clean Cu(111), reaction [C2H3O2]* + HfCp(OMe)3 → OMe* + [C2H3O2]Hf(C5H5)(OMe)2* (HfCp(OMe)3 = (cyclopentadienyl)trimethoxohafnium) at a full inhibitor layer of acetic acid (bound by AcOH → C2H3O2* + ½ H2; 6.7 per nm²), 1.48 nm² slab cell, gas phase at 10 Pa / transition-state theory on optB88-vdW//r2SCAN+rVV10 (remark: not checked against measurements; a higher saddle may lie on the way; a product has no bond to the surface, and might desorb; a surface atom is drawn up, over an unknown barrier; from a constrained structure, not a true saddle; the product can fall back, so it assumes a further step that takes 1 s; with estimated vibrations) / log10 of the net rate per site in s⁻¹ at 150 °C, ignoring competing reactions: -28.4 / log10 of the net rate per site in s⁻¹ at 250 °C, ignoring competing reactions: -26.1 / log10 of the net rate per site in s⁻¹ at 350 °C, ignoring competing reactions: -24.6
bare TiN(100) slab, reaction Ru(acac)2(CO)2 → C12H13O6Ru* + H* (by C-H scission, with the H going to the surface's N; Ru(acac)2(CO)2 = bis(acetylacetonato)dicarbonylruthenium) at a full inhibitor layer of aniline (bound by aniline → C6H6N* + ½ H2; 4.5 per nm²), less one molecule per cell,, 1.78 nm² slab cell, gas phase at 10 Pa / transition-state theory on r2SCAN+rVV10 (remark: not checked against measurements; an unconfirmed saddle; the product can fall back, so it assumes a further step that takes 1 s; with estimated vibrations) / log10 of the net rate per site in s⁻¹ at 150 °C, ignoring competing reactions: -29.8 / log10 of the net rate per site in s⁻¹ at 250 °C, ignoring competing reactions: -27.7 / log10 of the net rate per site in s⁻¹ at 350 °C, ignoring competing reactions: -26.2